First-principles data

Within r2SCAN, interstitial Zn in alpha-Al2O3 [R-3c] (in the lowest form on its migration path) (remark: a rival form or path lies close; not checked against measurements) is found to have a minimum eigenvalue of the elastic dipole tensor P(q = +2), electron chemical potential at the VBM (positive for a defect that expands the host) of 9.5 eV, a P2 (principal elastic dipole components ordered P1 ≤ P2 ≤ P3, positive = expansive), q = +2, EF = E_VBM of 9.5 eV and a maximum eigenvalue of the elastic dipole tensor Pij for q = +2 and EF = E_VBM (positive = expansive) of 40.7 eV.
Mg2Rh [I4/mmm] (r2SCAN structure) was studied in PBEsol, where its resistivity–mean free path product for transport along a, constant-λ approximation equals 14.9 ×10⁻¹⁶ Ω m², its (ρ₀λ)_c, constant mean free path equals 10.8 ×10⁻¹⁶ Ω m² and its ρλ (constant λ, from direction-averaged σ) equals 13.2 ×10⁻¹⁶ Ω m².
Within r2SCAN+rVV10 on r2SCAN geometries, Cu interstitial in hydrogenated amorphous silicon carbonitride (a-SiCN:H, 39 at.% H) (charge state q = +1, electron chemical potential at midgap, average over the cells' most stable sites) (remark: not checked against measurements; the glass is a bond-switching model; the glass settled further in some cells) is found to have an incorporation energy with respect to bulk Cu of 1.98 eV and an incorporation energy relative to an isolated Cu atom of -2.15 eV.
the gas-phase ion-pair dissociation e⁻ + BFCl → BCl⁺ + F⁻ + e⁻ was studied in B2GP-PLYP-D3(BJ)//ωB97X-D3(BJ) (remark: not checked against measurements), where its thermodynamic threshold energy at 0 K equals 11.86 eV.
one Al atom on free-standing monolayer 1H-MoS2 with a 21.8° tilt boundary of pentagons and heptagons, with Mo-Mo bonds was studied in RPBE on r2SCAN+rVV10 geometries (remark: not checked against measurements; the top is a crossing of two electronic states; a trap on the path costs more to leave; assumes that the spin changes freely; leaving the opening costs more; this method shows no barrier at that structure), where its cross-layer diffusion barrier starting at the landing site equals -0.05 eV.
the reaction dmap* + NH3* → Hdmap* + NH2* on Cu(111) (Hdmap: 1-dimethylamino-2-propanol, dmap: 1-dimethylamino-2-propoxide) was studied in rev-vdW-DF2 (remark: not checked against measurements), where its ΔE_rxn (species adsorbed separately) equals 0.84 eV.
a Si dangling bond (backed by two Si and one O) with added SH near the interface of HfO2/SiO2 on Si(001) (0.6 Å into the Si from interface 1, the upper (001) face of Si against SiO2) was studied in r2SCAN (remark: one site in one model; this method missed its lab check), where its bond length S-H (q = 0) equals 1.344 Å, its harmonic S-H stretch wavenumber, charge state 0 equals 2644 cm^-1, its anharmonic ν(S-H), q = 0 equals 2538 cm^-1, its harmonic S-D stretch wavenumber at charge state 0 equals 1899 cm^-1 and its anharmonic S-D stretch wavenumber at charge state 0 equals 1844 cm^-1.
Within optB88-vdW//rev-vdW-DF2, cyclo[CH(SiH)CHCHCHCH] adsorbed on Si-terminated C54-TiSi2(111) (remark: the same calculation in rev-vdW-DF2 missed its lab check) is found to have a ΔEf (vs. SiH4(g), CH4(g), H2(g)) of 5.27 eV.
Within optB88-vdW//rev-vdW-DF2, Ti(cyclo[CCHCHCHCHCH]) adsorbed on Si/Ti-terminated Ti5Si3(0001) (remark: the same calculation in rev-vdW-DF2 missed its lab check; its magnetic state may differ from rev-vdW-DF2's; the program warned about an electronic state) is found to have a formation energy with Ti(s), CH4(g) and H2(g) as reference states of 4.75 eV.
Within transition-state theory on HSE06-D3(BJ)//r2SCAN+rVV10, the reaction MoF6 → MoF5* + F* at a full inhibitor layer of acetic acid (bound by AcOH + OH* → C2H3O2* + H2O; 3.4 per nm²), less one molecule per cell, on amorphous SiO2 surface with an OH density of 4.1 nm⁻² (10 Pa gas pressure, 1.45 nm² cell) (remark: not checked against measurements; an unconfirmed saddle; one patch of a glass that a learned potential made; the slab has a lower form; with estimated vibrations) is found to have a log10 of the surface reaction rate constant relative to the adsorbed state, k in s⁻¹, T = 400 °C of 3.4.
A H interstitial adjacent to B incorporated on the Mg sublattice in rock-salt magnesium oxide (ground-state configuration in each charge state) was studied in HSE06 (remark: not checked against measurements), where its transition level ε(0/+2) measured from the VBM equals 3.32 eV, its rate of change with pressure of ET − EV for the (+2/0) level equals -8 meV/GPa and its pressure coefficient of the energy separation from the (+2/0) level up to the CBM equals 72 meV/GPa.
the gas-phase silylation reaction MoCl4 + SiH4 → Mo(SiH3)Cl3 + HCl was studied in CCSD(T)//ωB97X-D3(BJ) (remark: not checked against measurements; its basis overbinds saddles with such heavy atoms, so the barrier is probably too low), where its enthalpy barrier at 298 K with respect to the free reactants on the triplet potential energy surface equals 130.5 kJ/mol.
H_i in amorphous In2O3 (180-atom model no. 7, EF = E_CBM, chemical potential from ½H2) was studied in HISS (remark: a learned potential made the glass; the activation energy is too high, to judge by measurements), where its E_f + Em (lowest formation energy, long-range migration barrier), q = +1 equals 0.12 eV.
the RP-type layered perovskite Ba2ZrO4 (SG I4/mmm, σij = 0) was studied in r2SCAN+rVV10 (remark: not checked against measurements; functionals give different space groups), where its fraction of O character at the top of the valence band equals 0.93, its fraction of Ba character at the top of the valence band equals 0.05, its Zr character of the CBM equals 0.90 and its Ba character of the CBM equals 0.07.
the gas-phase reaction TeBr → Te + Br was studied in a collision-limit estimate on ωB97M-V//PBE0-D3(BJ) (remark: not checked against measurements; spin-orbit coupling is treated only roughly), where its log10 of the upper limit to the high-pressure-limit rate constant (s⁻¹) at 200 °C equals -8.6, its log10 of the upper limit to the high-pressure-limit rate constant (s⁻¹) at 300 °C equals -4.6 and its log10 of the upper limit to the high-pressure-limit rate constant (s⁻¹) at 400 °C equals -1.7.
the gas-phase reaction GeH3(NEt2) → GeH3(NHEt) + C2H4 was studied in transition-state theory on ωB97M(2)//PBE0-D3(BJ) (remark: not checked against measurements), where its log10 k_uni (s⁻¹) in the high-pressure limit at 200 °C equals -16.7, its log10 k_uni (s⁻¹) in the high-pressure limit at 300 °C equals -11.4 and its log10 k_uni (s⁻¹) in the high-pressure limit at 400 °C equals -7.7.